Computed values

HISS+SOC predicts that the Sc2Sb(101) surface (P4/nmm) (14.7 Å thick film) has a calculated band gap Eg of 0.00 eV.
HISS predicts that Ti4TaRu5 (P4/mmm) has a calculated band gap Eg of 0.00 eV.
HSEsol gives the KNO2(010) surface (P21/c) (14.3 Å thick film) a calculated band gap Eg of 4.21 eV.
hybrid DFT (HSE06) gives the Cu2Ni3Sn2(010) surface (Cm) (9.7 Å thick film) a calculated band gap Eg of 0.00 eV.
hybrid DFT (HSE06) gives the (110) surface of NiAu3 (P4/mmm) (4.1 Å film) a calculated band gap Eg of 0.00 eV.
hybrid DFT (HSE06) gives the Y3Ag2In(110) surface (P4/mmm) (5.1 Å thick film) a calculated band gap Eg of 0.00 eV.
DFT (PBEsol) gives hexagonal YH3O3 a calculated band gap Eg of 3.84 eV.
When bulk HfO2 (monoclinic, P21/c) is measured, the band gap is 5.7 eV. hybrid DFT (HSE06) gives the HfO2(001) surface (C2/m) (8.1 Å thick film) a calculated band gap Eg of 5.96 eV.